{"formula": "cubic Nb₃InN₄", "sg": "No. 221", "xc": "GGA-PBE", "remark": "doubtful: it includes the strain energy of another functional's geometry", "ΔE_mix vs. Fm3̄m InN and Fm3̄m NbN [meV per atom]": 229.2}
{"formula": "orthorhombic W₃GeSi₅", "sg": "No. 42", "case": "(100) slab, thickness t = 6.8 Å", "xc": "r2SCAN+SOC", "remark": "doubtful: it includes the strain energy of another functional's geometry", "surface formation energy [J m-2]": 2.3}
{"formula": "orthorhombic Zr₃TiN₂", "sg": "No. 38", "xc": "GGA-PBE", "remark": "without LO-TO splitting", "highest optical phonon frequency at Γ [cm⁻¹]": 541}
{"formula": "orthorhombic Sc₂AlN₃", "sg": "No. 36", "case": "(100) slab, thickness t = 5.3 Å", "xc": "GGA-PBE", "remark": "doubtful: it includes the strain energy of another functional's geometry", "surface formation energy [J m-2]": 1.5}
{"formula": "tetragonal Sr₂TiNbO₆", "sg": "No. 123", "case": "neutral oxygen vacancy defect (v_O) (next to 1 Nb and 1 Ti), simulation box of 30 atoms", "xc": "DFT-LDA", "average outward relaxation of the first-neighbor shell around the defect [Å]": -0.012, "maximum change in position of a host atom [Å]": 0.166}
{"formula": "tetragonal Na₄SnS₄", "sg": "No. 114", "case": "(001) slab, thickness t = 7.0 Å", "xc": "GGA-PBE", "computed Eg (direct) [eV]": 2.077}
{"formula": "Nb₂AlC MAX phase", "xc": "GGA-PBEsol", "density of states N(E) averaged over approximately EF ± 0.4 eV [states/eV per atom]": 0.356}
{"formula": "zircon-type YAsO₄", "case": "neutral yttrium interstitial (Yᵢ), simulation box of 36 atoms", "xc": "optB88-vdW", "computed maximum gap around the Fermi energy [eV]": 0.933, "computed occupied-unoccupied gap [eV]": 0.069}
{"formula": "rhombohedral InGaZnO₄", "sg": "No. 160", "case": "neutral indium vacancy defect (v_In), vs. pure elements, 28 atoms/cell", "xc": "GGA-PBEsol", "defect formation enthalpy ΔHf [eV]": 8.7}
{"formula": "rhombohedral PbCdSeTe", "sg": "No. 160", "xc": "PET-OMAD-S (machine-learned potential)", "single-crystal elastic constant C44 [GPa]": 25.43, "Poisson's ratio (Voigt–Reuss–Hill average)": 0.314}
{"formula": "orthorhombic Hf₂TiCN₂", "sg": "No. 44", "xc": "GGA-PBE", "lattice parameter along the a axis [Å]": 3.177, "unit-cell edge length b [Å]": 4.511, "cell length c [Å]": 9.518, "density [g/cm³]": 10.83, "average nearest-neighbor distance ⟨dNN⟩ [Å]": 2.218, "min. internuclear distance [Å]": 2.173}
{"formula": "KCl", "xc": "HSE", "computed bandgap [eV]": 6.4, "experimental value": "band gap 8.5 eV (NaCl structure, approximate value)"}
{"formula": "TaWO4", "sg": "P-6m2", "xc": "optB88-vdW", "remark": "doubtful", "density of states N(E) averaged over approximately EF ± 0.4 eV [states/eV per atom]": 0.340}
{"formula": "orthorhombic Na₄AgCl₅", "sg": "No. 71", "case": "(100) slab, thickness t = 4.0 Å", "xc": "PET-OMat-S (machine-learned potential)", "surface formation energy [J m-2]": 0.2}
{"formula": "cubic IrPd₃", "sg": "No. 221", "xc": "PET-OMat-S (machine-learned potential)", "isotropic aggregate VS [km/s]": 2.261, "θD from elastic constants [K]": 306.2}
{"formula": "rhombohedral ReAg₂Cl₆", "sg": "No. 148", "case": "2D sheet, 1L", "xc": "DFT-LDA", "EA [eV]": 5.9}